Simulation summary

InGa6P5As2 in R3m, -0.75% uniaxial strain along [11-20]
functional: HSE06
computed min. direct gap: 1.268 eV
energy relative to the unstrained structure: 0.505 meV/atom
uniaxial tensile stress (negative in compression): -0.993 GPa

tetragonal K2BaTa2O7 in I4/mmm, No. 139, on the lattice of K2SrTa2O7
functional: HSE06
computed min. direct gap: 3.866 eV

tetragonal LiCdPTe4 in I-4, No. 82, -2.4% uniaxial strain along [110], other dimensions held
functional: HSE06
computed min. direct gap: 1.840 eV
energy relative to the unstrained structure: 1.660 meV/atom
uniaxial tensile stress (negative in compression): -0.653 GPa

trigonal RbLiSnCl6 in P312, No. 149, at 2 GPa
functional: HISS
computed min. direct gap: 5.183 eV

chalcopyrite ZnSnP2 in I-42d, +1.6% uniaxial strain along [001]
functional: PBEsol
computed min. direct gap: 0.721 eV
measured: unstrained ZnSnP2 (chalcopyrite, I-42d): band gap = 1.45 eV

tetragonal Al3NP2 in P-4m2, No. 115, +3% uniaxial strain along [001], other dimensions held
functional: LAK
computed min. direct gap: 0.959 eV

cubic KRbTe in F-43m, No. 216
functional: PBEsol
computed min. direct gap: 2.174 eV

trigonal Al6PAs2Sb3 in P3m1, No. 156
functional: HSE06
computed min. direct gap: 0.985 eV